formula; case; theory; remark; 0 K thermochemical threshold energy [eV]
dissociative electron attachment to gas-phase PtO(OH)2 producing PtO(OH)⁻ and OH; -; B2GP-PLYP-D3(BJ)//ωB97X-D3(BJ); not checked against measurements; -0.33
gas-phase dissociative ionization e⁻ + AlH3(py) → AlH3 + pyridine⁺ + 2 e⁻; py: pyridine; PBE0-D3(BJ)//ωB97X-D3(BJ); not checked against measurements; 10.23
the gas-phase dissociative electron attachment e⁻ + AlH2(SMe) → AlH(SMe) + H⁻; -; B2GP-PLYP-D3(BJ)//ωB97X-D3(BJ); not checked against measurements; 2.97
dissociative attachment process e + GeHCl → Cl + GeH⁻ in the gas phase; -; ωB97M-V//ωB97X-D3(BJ); not checked against measurements; 2.97
gas-phase dissociative ionization e⁻ + ZrCpBr3 → ZrCpBr2 + Br⁺ + 2 e⁻; -; PBE0-D3(BJ)//ωB97X-D3(BJ); not checked against measurements; 15.77
gas-phase dissociative electron attachment e⁻ + Rh(Me-amd)(cod) → Rh(Me-amd)⁻ + cod; Me-amd: N,N'-dimethylacetamidinato, cod: 1,5-cyclooctadiene; PBE0-D3(BJ)//ωB97X-D3(BJ); "not checked against measurements; a ground state's spin is unsure"; 3.38
gas-phase ion-pair formation e⁻ + TiF4(py) → TiF3(py)⁺ + F⁻ + e⁻; py: pyridine; ωB97M-V//ωB97X-D3(BJ); not checked against measurements; 8.61
the gas-phase ion-pair formation e⁻ + Me2S2 → SMe⁺ + SMe⁻ + e⁻; parent molecule: dimethyl disulfide; ωB97M-V//ωB97X-D3(BJ); not checked against measurements; 10.13
the gas-phase dissociative electron attachment e⁻ + C2H5Br → CH2BrCH2⁻ (as loosely held pieces) + H; parent molecule: bromoethane; CCSD(T)//ωB97X-D3(BJ); not checked against measurements; 0.99
O⁺ fragment ion production via e⁻ + WO2I → WOI + O⁺ + 2e⁻ in the gas phase; -; CCSD(T)//ωB97X-D3(BJ); "not checked against measurements; a large triples correction"; 20.62
the gas-phase dissociative electron attachment e⁻ + n-C4H10 → C2H5⁻ + C2H5; parent molecule: butane; PBE0-D3(BJ)//ωB97X-D3(BJ); not checked against measurements; 3.94
F⁺ fragment ion production via e⁻ + SF3 → SF2 + F⁺ + 2e⁻ in the gas phase; -; ωB97M-V//ωB97X-D3(BJ); not checked against measurements; 19.88
I⁺ fragment ion production via e⁻ + TiI3 → TiI2 + I⁺ + 2e⁻ in the gas phase; -; CCSD(T)//ωB97X-D3(BJ); "not checked against measurements; some of this molecule's thresholds have a large triples correction; includes a large, rough spin-orbit shift"; 13.19
gas-phase NH2⁺ formation via e⁻ + Cu(NH2)2 → Cu(NH2) + NH2⁺ + 2e⁻; -; ωB97M-V//ωB97X-D3(BJ); "not checked against measurements; the double hybrid and the other functionals disagree"; 13.76
reaction IrO3(g) + e⁻ → IrO2⁺(g) + O⁻(g) + e⁻; -; PBE0-D3(BJ)//ωB97X-D3(BJ); "not checked against measurements; the double hybrid and the other functionals disagree"; 13.59
the gas-phase ion-pair formation e⁻ + Mg(O2CH) → Mg⁺ + O2CH⁻ + e⁻; -; CCSD(T)//ωB97X-D3(BJ); not checked against measurements; 7.89